| Compound | Symmetry | Functional | Remark | Mixing energy relative to Mn2FePtNi8 and Mn2FePtPd8 in the Cm structure [meV/atom] |
|---|---|---|---|---|
| Mn2FePtNi4Pd4 | P1 | HSE12s | doubtful: it includes the strain energy of another functional's geometry | -113.0 |